Q: What does r2SCAN+rVV10 give for BaAlGeH in P3m1?
A: The magnetization M is 0.00 Bohr magnetons per atom.

Task: estimate the r2SCAN meta-GGA result for Zr$_{2}$ON$_{2}$ in C2/m.
Answer: magnetization M 0.00 Bohr magnetons per atom

Task: estimate the r2SCAN meta-GGA result for Mg$_{26}$ZnO$_{27}$ in Fm$\bar{3}$m.
Answer: magnetization M 0.00 Bohr magnetons per atom

Task: estimate the r2SCAN meta-GGA result for HfSi31 in I-43m.
Answer: magnetization M 0.00 Bohr magnetons per atom

Task: estimate the r2SCAN+rVV10 result for D022 TaNi$_{3}$ in I4/mmm.
Answer: magnetization M 0.00 Bohr magnetons per atom

Q: What does r2SCAN meta-GGA give for YTa3O9 in Pmc21?
A: The magnetization M is 0.00 Bohr magnetons per atom.

Q: What does r2SCAN meta-GGA give for Ca$_{15}$CuS$_{16}$ in I4/mmm?
A: The magnetization M is 0.00 Bohr magnetons per atom.

Q: What does r2SCAN+rVV10 give for LaRhGe2 in Cmcm?
A: The magnetization M is 0.00 Bohr magnetons per atom.

Task: estimate the r2SCAN meta-GGA result for PtCu$_{26}$ in Fm$\bar{3}$m.
Answer: magnetization M 0.00 Bohr magnetons per atom

Q: What does r2SCAN+rVV10 give for Ti3PbB in Pm-3m?
A: The magnetization M is 0.00 Bohr magnetons per atom.